At the PET-MAD-S 1.6 (machine-learned potential) level, a 2D form of In3GaS4 shows a formation energy of -0.7 eV/atom.